Computed values

With r2SCAN meta-GGA, we obtain for CaSc2Pd2 (space group #127) a wavelength of the reflectance dip of 410 nm and a reflectance at the dip of 33 %.
Calculations on LaAuSi (space group #71) with r2SCAN meta-GGA yield a wavelength of the reflectance dip of 600 nm and a reflectance at the dip of 43 %.
With r2SCAN meta-GGA, we obtain for BaCaAgZn (space group #216) a wavelength of the reflectance dip of 520 nm and a reflectance at the dip of 40 %.